Simulation summary

* tetragonal Ni2PdSn [P4/mmm]: r2SCAN meta-GGA (remark: doubtful: the cell and its end members may not have kept one structure) energy of mixing ΔE_mix (reference states: Pd3Sn and Ni3Sn, both in space group Pm-3m) 42.20 meV atom⁻¹